Computed values

| Formula | Space group | Functional | Remark | Result | experimental value |
|---|---|---|---|---|---|
| hexagonal Mn2NiGe2 | P-6m2 | DFT (r2SCAN) | not an altermagnet | current spin polarization along the optimal direction 0.00 %; maximum altermagnetic splitting ΔE_max 0.00 eV; mean altermagnetic spin-splitting energy ⟨ΔE⟩ 0.000 eV | - |
| cubic Cu6HfO8 | Fm-3m | r²SCAN+U | - | m_net per magnetic atom (spins free to rotate) 0.00 μB | - |
| rhombohedral manganese ferrite(14-50) | R-3 | r²SCAN+U | may be polar | surface energy 1.04 J m⁻² | - |
| cubic ZrMnSb | F-43m | DFT (r2SCAN) | - | magnetization M 0.66 μ_B/atom | - |
| monoclinic Au2GaSi2 | P21/m | DFT (r2SCAN) | - | ΔHf -0.08 eV atom⁻¹ | - |
| monoclinic Ni5O6 | C2/m | r²SCAN+U | - | theoretical density 6.12 g/cm³; E_hull (compound itself excluded from the hull) 55 meV per atom | - |
| tetragonal aluminum tantalate | I41/a | DFT-PBEsol | - | ΔHf -2.95 eV atom⁻¹ | - |
| tetragonal CuNi4O5 | I4/m | r²SCAN+U | - | theoretical density 6.81 g/cm³; E_hull (compound itself excluded from the hull) 50 meV per atom | - |
| wurtzite LiBr | P63mc | DFT (r2SCAN) | - | shear modulus G 7 GPa; Young's modulus 19 GPa | LiBr (NaCl structure, Fm-3m): shear modulus = 15.02 GPa (polycrystal, 298 K, Voigt-Reuss-Hill average of single-crystal constants, from single-crystal elastic constants), Young's modulus = 37.67 GPa (polycrystal, 298 K, Voigt-Reuss-Hill average of single-crystal constants, from single-crystal elastic constants) |
| monoclinic Sr2Y2S5 | P21/m | DFT (r2SCAN) | - | ΔHf -2.42 eV atom⁻¹ | - |
| BaNiInO4 | R-3 | r²SCAN+U | - | E_hull (compound itself excluded from the hull) 56 meV per atom | - |
| orthorhombic gallium monoxide | Pnnm | the learned potential PET-MAD, at its own relaxed structure and not DFT's | - | volume after relaxation with a machine learning potential 15.02 Å3/atom; MLFF-predicted E_form after MLFF relaxation -1.710 eV atom⁻¹; machine-learned force field energy above the hull of competing phases at MLFF-optimised geometries 35 meV per atom | - |
| monoclinic Mg13Cd2Zn3Ni3O21 | Cm | r²SCAN+U | the magnetic order is undecided | largest site-resolved magnetic moment 1.68 μB; magnetic polarization J 0.17 T; min(E_non-FM) − EFM 0.0 meV per magnetic atom | - |
| tetragonal manganese selenide | P4/nmm | DFT (r2SCAN) | - | theoretical density 4.49 g/cm³; E_hull (compound itself excluded from the hull) 35 meV per atom; cohesive energy of the solid 3.78 eV atom⁻¹ | MnSe (cubic, Fm-3m): density = 5.45 g/cm³ (298 K); MnSe (α, Fm-3m): cohesive energy = 697.5 kJ/mol (298 K, mass spectrometry) |
| monoclinic Au2Sc2SnS4 | Cm | PET-MAD, harmonic, on a structure that the potential relaxed and DFT didn't | - | wavenumber of the lowest-lying q = 0 optical phonon computed with an ML potential (negative for an unstable mode) 7 cm-1; highest zone-centre mode wavenumber from an ML force field neglecting LO/TO splitting 369 cm-1; phonon ω_min over cell-doubling q (ML potential, < 0 if imaginary) 4 cm-1; wavenumber of the largest imaginary mode from a machine-learned force field (written as negative, 0 if absent) 0 cm-1; MLIP maximum phonon frequency 369 cm-1; first moment of the normalised phonon DOS from a machine-learned potential 170 cm-1 | - |
| K4AgCuSiF12 | P2/m | r²SCAN+U+rVV10 | - | bulk modulus B 40 GPa | - |